First-principles data

| formula | space group | system | method | remark | result |
|---|---|---|---|---|---|
| amorphous InGaZnO4 generated with a cooling rate of 3 K/ps | - | O atom (bonded to 2 Ga and 1 Zn at 1.82 to 2.00 Å), quenched sample no. 7, free of defects | HSE06 on r2SCAN geometries | such values missed their lab check; a learned potential made the glass | quadrupole coupling C_Q of ¹⁷O 4.77 MHz |
| AlN | P6_3mc, no. 186 | ordered alloy with B substituting for 1 of 6 Al atoms, wurtzite phase, neutral Al5BN6 cell with P31m symmetry, under uniaxial tensile stress in the [0001] direction | r²SCAN | - | distance between the B-N neighbours that the load stretches most (at 8.1% tensile strain) 1.847 Å; distance between the B-N neighbours that the load stretches most (at 8.8% tensile strain) 1.924 Å |